Computed values

crystal; space group; system; method; remark; result
copper germanium selenide; Cc, No. 9; -0.5% [100] uniaxial strain; PBEsol; -; "maximum distance from Se to its first-shell neighbors 2.506 angstrom; average Poisson strain 0.153 %"
Se5 Ta1; Cmcm, No. 63; under 3 GPa; r²SCAN+D3(BJ); -; "maximum distance from Se to its first-shell neighbors 2.623 angstrom; volumetric strain -7.717 %"
NiSbSe4; C2/m; at 0.5 GPa; r²SCAN+rVV10; -; "maximum distance from Se to its first-shell neighbors 2.444 angstrom; volumetric strain -1.346 %"
Re1 Se4 V1; Cm, No. 8; under 4 GPa; r²SCAN+D3(BJ); -; "maximum distance from Se to its first-shell neighbors 2.565 angstrom; volumetric strain -7.333 %"
As1 Au1 Se1; P2₁/m, No. 11; -; r2SCAN; doubtful; maximum distance from Se to its first-shell neighbors 3.232 angstrom
Bi2 Pb1 Se2 Te2; P2/m, No. 10; -3% [100] uniaxial strain; r²SCAN+rVV10; -; "maximum distance from Se to its first-shell neighbors 3.269 angstrom; average Poisson strain 0.994 %"
Cd6 S3 Se4 Sn1; Cm, No. 8; (001)-plane biaxial strain: +1%; r2SCAN; -; "maximum distance from Se to its first-shell neighbors 2.984 angstrom; ε⊥ (normal to the (001) plane) -0.857 %"
Cu2SiSe3; Cc; +4.5% biaxial strain in the (100) plane; r2SCAN; -; "maximum distance from Se to its first-shell neighbors 2.536 angstrom; ε⊥ (normal to the (100) plane) -2.656 %"